Ba2HfTaO6 (No. 123) was studied in HSE06, where its calculated band gap equals 0.00 eV.